DFT results

Au₂GeCO (No. 38); DFT (PBEsol); calculated density 11.51 g cm⁻³; mean NN distance 2.020 Å
Ge3N4 (P31c); PET-OMat-S (machine-learned potential); E_f -0.11 eV per atom [experimental value: Ge3N4 (phase not stated): formation enthalpy = -61.9 kJ/mol (298 K)]
BaSr2O3 (P-3m1), -3% uniaxial strain along [0001], other dimensions held; rigid-ion Morse (force field); min. optical phonon freq. at Γ (imag. as negative) 95.88 1/cm
WMoO6, sheet, -1.2% uniaxial strain along a shortest lattice vector; DFT (r2SCAN); theoretical energy band gap 1.65 eV
tin tungsten oxide SnWO₅ (No. 6), external pressure of 20 GPa; GW (G0W0@PBE); theoretical energy band gap 1.89 eV
PtBi4 (P4/nbm); DFT (PBEsol); DOS at EF 0.446 states/eV per atom
Co6ZrSiGe5 (P6mm); MACE-MPA-0 (machine-learned potential); V/N 13.1 Å³ per atom
FeAu₇ intermetallic (No. 139), uniaxially strained by +2% along [110], zero transverse strain; PET-OMat-S (machine-learned potential); strain energy 2.998 meV per atom; uniaxial stress (tension positive) 2.689 GPa
MnCoAlSi (F-43m); vdW-DF-C09; min. optical phonon freq. at Γ (imag. as negative) 248.2 1/cm
magnesium zinc oxide Mg₂ZnO₃ (No. 164), (0001) plane strained biaxially by -2%; PET-OMat-S (machine-learned potential); strain energy 8.935 meV per atom; average of the two in-plane principal stresses (tension taken as positive) -7.544 GPa
GeSc₂TeS₃ (No. 44), (001) plane strained biaxially by +1.2%; DFT (LDA); longest Te–neighbour distance in the first coordination sphere 2.893 Å; lattice strain perpendicular to the (001) planes -0.516 %
TaCrC2 (R-3m); MACE-MPA-0 (machine-learned potential); V/N 9.7 Å³ per atom
Cd₃AlGaSnO₈ (No. 8); DFT (PBE) (remark: doubtful); mh* (harmonic average over directions) 2.552 m_0
scandium indium nitride Sc₅InN₆ (No. 12); DFT (PBEsol); E_f -1.72 eV per atom
barium strontium lead oxide BaSrPb₂O₆ (No. 51), Pmma ordered phase, 67% dissimilar pairs; DFT (LDA); E_f -2.08 eV per atom
FeCoB2 (Pmn21); MACE-MPA-0 (machine-learned potential); energy per atom referenced to the P21/m atomic arrangement -3.373 meV per atom
TlHgCl3 (Pm-3m); rVV10; mean density of states in a window of roughly ±0.2 eV centred on EF 0.082 states/eV per atom
Pb3S2Se (P3m1); PET-OMat-S (machine-learned potential) (remark: doubtful: it relaxed to a cell whose proportions differ from the given one's by over 8%; without LO-TO splitting); highest-frequency Γ mode without LO–TO splitting 218 1/cm
VC (P-6m2); WC; DOS at EF 1.094 states/eV per atom; average Fermi velocity 2.656 10⁵ m/s
copper tin oxide CuSnO₂, free-standing 2D crystal, +1.5% in-plane biaxial strain; DFT (LDA) (remark: doubtful: the average over energy may be far from the value at the Fermi level itself, and can even change the other way); mean density of states in a window of roughly ±0.2 eV centred on EF 0.279 states/eV per atom
Hf₂ZrGeO₈ (No. 25); HSEsol; theoretical energy band gap 2.15 eV
manganese iron mercury germanide Mn₂Fe₄HgGe (No. 166); DFT (PBE) (remark: not the ground state); net magnetic moment μ 1.43 μ_B/atom
platinum nickel silicide Pt₃NiSi₄ (No. 6), (001) plane strained biaxially by +2%; PET-OMat-S (machine-learned potential); V/N 14.8 Å³ per atom
paraelectric hexagonal YMnO₃ (No. 194); DFT (PBE); calculated density 4.999 g cm⁻³; mean NN distance 1.999 Å; a-axis length 3.606 Å; length of lattice vector c 11.32 Å; mean Mn-site bond distance (CN = 5) 1.999 Å [experimental value: YMnO3 (hexagonal, P63cm): density = 5.14 g/cm³ (single crystal)]